DFT results

At the MACE-MPA-0 (machine-learned potential) level, Ag replacing Ti (site 1 of 8) in TaTi2 (#11) (1-in-32 replacement) shows a substitution energy of 0.19 eV.
At the DFT-r2SCAN level, Au replacing Co (11-fold site) in Co2FeGe2 (#51) (1-in-12 replacement) shows a substitution energy of 1.42 eV.
According to PET-OMAD-S (machine-learned potential), Cd replacing Al in Al4CuPd2 (#123) (1-in-16 replacement) has a substitution energy of 0.80 eV.
According to PET-OMat-S (machine-learned potential), Bi substituting for Sb in Al5AsSb4 (I-4) (1 in 16) has a substitution energy of 0.54 eV.
According to SevenNet-0 (machine-learned potential), W replacing Hf in InHfMg2 (#123) (1-in-8 replacement) has a substitution energy of 1.92 eV.
According to PET-OMat-S+D3(BJ) (machine-learned potential), As substituting for Zn in Ag2ZnSiO4 (Pc) (1 in 4) has a substitution energy of 2.26 eV.
According to DFT-HSE06, Zn replacing Cu (11-fold site) in Cu8BaP4 (#2) (1-in-16 replacement) has a substitution energy of -0.10 eV.
At the BLYP level, Bi replacing Ge in Cu2GeTe3 (#9) (1-in-6 replacement) (remark: doubtful: it includes the strain energy of another functional's geometry) shows a substitution energy of 0.28 eV.